Simulation summary

Q: What does HSE06 with spin-orbit coupling give for AgInGeSe4 (I-4)?
A: The HSE06 direct–fundamental gap difference including SOC is 0.00 eV and the Eg(HSE06) − Eg(HSE06+SOC) is 0.12 eV.

Task: estimate the HSE06 with spin-orbit coupling result for HgSb₄Se₇ (C2/m).
Answer: HSE06 direct–fundamental gap difference including SOC 0.00 eV and Eg(HSE06) − Eg(HSE06+SOC) 0.13 eV

Task: estimate the HSE06 with spin-orbit coupling result for GaTeCl (Pnnm).
Answer: HSE06 direct–fundamental gap difference including SOC 0.05 eV and Eg(HSE06) − Eg(HSE06+SOC) 0.18 eV

Task: estimate the HSE06 with spin-orbit coupling result for YAgCdP2 (P3m1).
Answer: HSE06 direct–fundamental gap difference including SOC 0.24 eV and Eg(HSE06) − Eg(HSE06+SOC) 0.02 eV

Q: What does HSE06 with spin-orbit coupling give for Cu₂HgSiSe₄ (Pmn2₁)?
A: The HSE06 direct–fundamental gap difference including SOC is 0.00 eV and the Eg(HSE06) − Eg(HSE06+SOC) is 0.05 eV.

Q: What does HSE06 with spin-orbit coupling give for MgIn2SnAs4 (I-42m)?
A: The HSE06 direct–fundamental gap difference including SOC is 0.00 eV and the Eg(HSE06) − Eg(HSE06+SOC) is 0.11 eV.

Q: What does HSE06 with spin-orbit coupling give for FrLaO₂ (P6₃/mmc)?
A: The HSE06 direct–fundamental gap difference including SOC is 0.00 eV and the Eg(HSE06) − Eg(HSE06+SOC) is 0.10 eV.

Q: What does HSE06 with spin-orbit coupling give for Pt2SeS (P-4m2)?
A: The HSE06 direct–fundamental gap difference including SOC is 0.00 eV and the Eg(HSE06) − Eg(HSE06+SOC) is -0.01 eV.

Q: What does HSE06 with spin-orbit coupling give for Cs₂GeI₄ (Fmm2)?
A: The HSE06 direct–fundamental gap difference including SOC is 0.00 eV and the Eg(HSE06) − Eg(HSE06+SOC) is 0.13 eV.

Task: estimate the HSE06 with spin-orbit coupling result for chalcopyrite ZnGeAs2 (I-42d).
Answer: HSE06 direct–fundamental gap difference including SOC 0.00 eV and Eg(HSE06) − Eg(HSE06+SOC) 0.09 eV

Task: estimate the HSE06 with spin-orbit coupling result for Zr₂N₂ICl (P2/m).
Answer: HSE06 direct–fundamental gap difference including SOC 0.88 eV and Eg(HSE06) − Eg(HSE06+SOC) 0.11 eV

Task: estimate the HSE06 with spin-orbit coupling result for TlScTe₂ (P6₃/mmc).
Answer: HSE06 direct–fundamental gap difference including SOC 1.11 eV and Eg(HSE06) − Eg(HSE06+SOC) 0.35 eV